Simulation summary

formula & symmetry & system & method & remark & result & measured \\
\hline
titanium chromium silicide Ti2Cr3Si & P6_3/mmc & - & r²SCAN & - & net magnetic moment μ 0.0 μB/atom & - \\
strontium copper nickel oxide Sr16CuNi15O48 & P-1 & - & r²SCAN+U & the magnetic order is undecided & net magnetic moment μ 0.0 μB/atom & - \\
ZrSeS & P2_1/m & neutral Zr vacancy defect (Vac_{Zr}), in the zirconium-rich limit & r²SCAN+rVV10 & - & defect formation enthalpy ΔHf 7.0 eV & - \\
GaSiO3 & I4_1/a & - & r²SCAN & without LO-TO splitting & highest-frequency Γ mode without LO–TO splitting 1169 1/cm & - \\
Ba5In4Te4S7 & Imm2 & - & r²SCAN+rVV10 & - & net magnetic moment μ 0.0 μB/atom & - \\
silver tin selenide Ag4SnSe5 & P1 & - & r²SCAN & - & D_calc 5.79 g/cc; formation energy with respect to competing phases 49 meV per atom; crystal binding energy relative to isolated atoms 2.91 eV per atom & - \\
InGeSe & R-3m & - & r²SCAN+rVV10 & - & exfoliation energy normalised by in-plane area 16.0 meV/Å²; monolayer ionization potential 5.725 eV; 2D magnetization M2D of a freestanding layer 0 μB per nm²; calculated ΔE (lowest direct gap − fundamental gap, free-standing 1L) 0.00 eV; calculated Eg(monolayer) − Eg(bulk) 0.79 eV & - \\
bixbyite diindium trioxide & Ia-3 & In-site Ru (Ru_{In}) & the study of a defect in HSE06 (with r²SCAN's lattice and size correction) & - & EC − ED (HSE06) 0.25 eV; HSE06 trap depth of the deepest defect level, relative to the nearest band edge 1.23 eV & - \\
Sc-Fe-Ga compound ScFeGa5 & P4/mmm & (113) face & r²SCAN & - & surface energy σ 1.2 J m-2 & - \\
Sc3PtZn2 & P-3m1 & - & r²SCAN & - & surface energy of the most stable facet and termination 1.19 J m-2; work function ϕ of the energetically favoured termination of the easiest-to-form crystal face 2.71 eV & - \\
GeAs2Se4 & R-3m & interstitial H & r²SCAN+rVV10, against HSE06's band edges & - & deepest defect level measured from the nearest band edge 0.31 eV; donor ionisation energy (EC − ED) 0.52 eV; acceptor ionization energy ΔEA from the valence band edge 0.31 eV; formation energy of interstitial H⁺ with the Fermi level at the valence band maximum 0.71 eV & - \\
tetragonal diplatinum silicide & - & (001) face & RPBE & - & surface energy σ 1.2 J m-2 & - \\
Mg2AsN3 & Cmc2_1 & - & HSE06 & - & calculated smallest direct band-gap energy Eg,dir 4.25 eV; bandgap calculated with spin–orbit coupling (SOC) 4.15 eV & - \\
hafnium(II) oxide (HfO) & Fm-3m & - & r²SCAN & - & atomic volume 12 Å³/atom & - \\
bismuth scandium oxide BiSc2O2 & I4/mmm & - & r²SCAN & - & D_calc 6.42 g/cc; formation energy with respect to competing phases 22 meV per atom; crystal binding energy relative to isolated atoms 5.98 eV per atom; electronic DOS g(EF) 0.11 per eV per atom & - \\
vanadium indium aluminum antimonide VIn3Al8Sb12 & P1 & - & r²SCAN+rVV10 & - & B0 54 GPa & - \\
Zn16ZrTi7O32 & C2/m & (11-1) surface & r²SCAN & - & surface energy σ 1.3 J m-2 & - \\
W-Re compound W3Re & Fm-3m & - & PBEsol & - & D_calc 19.87 g/cc; formation energy with respect to competing phases 51 meV per atom; electronic DOS g(EF) 0.68 per eV per atom & - \\
Li-Mg-Ag compound LiMgAg3 & P4/mmm & (111) face & r²SCAN & - & surface energy σ 0.9 J m-2 & - \\
lead orthoarsenate (Pb3(AsO4)2) & P2_1/c & - & r²SCAN & - & formation enthalpy -1.5 eV per atom & formation enthalpy = -1780.2 kJ/mol (298 K) \\
CsPr(CO3)2 & P-1 & - & HSE06 & 4f levels left out & calculated energy gap 6.5 eV & - \\
dithallium chromate (Tl2CrO4) & Pnma & (001) face, spin polarization neglected & r²SCAN+rVV10 & - & ionisation energy 5.9 eV & - \\
CoSc7Br12 & R-3 & - & r²SCAN+rVV10 & - & shear modulus of elasticity 20 GPa; Young's modulus 49 GPa & - \\
CrB-type niobium monoboride & - & (010) face & r²SCAN & - & meta-GGA (r2SCAN) adsorption energy for *H -0.992 eV & - \\
lanthanum rhenium oxide La2ReO5 & I4/m & - & PBEsol & - & shear modulus of elasticity 59 GPa; Young's modulus 157 GPa & - \\
barium zinc oxide BaZn2O3 & Cmc2_1 & - & derived from HSE06, and from the study of doping limits (r²SCAN, against HSE06's band edges) & - & separation of the n-type and p-type Fermi-level pinning energies 2.85 eV & - \\
delta-NiIn & Pm-3m & (110) surface & RPA, on RPBE's structures & - & E_ads^RPA(OH) 0.10 eV & - \\
ZrO2 & Pca21 & - & r²SCAN+rVV10 & - & B0 211 GPa & ZrO2 (phase not stated): bulk modulus = 212 GPa \\
Ba-Hg-Pb compound BaHgPb & C2/m & - & r²SCAN+rVV10 & - & net magnetic moment μ 0.0 μB/atom & - \\
Pb5Bi2Te8 & P-3m1 & (0001) surface & DD-RSH-CAM, as a correction to r²SCAN & - & electron affinity (EA) from the DD-RSH-CAM hybrid functional 4.32 eV; DD-RSH-CAM ionization energy (IE) of the lowest-energy facet 5.18 eV & - \\
AuSc3O6 & P-1 & - & r²SCAN & - & formation enthalpy -2.9 eV per atom & - \\
Ag24RhSb7O32 & P1 & - & r²SCAN & the magnetic order is undecided & net magnetic moment μ 0.0 μB/atom & - \\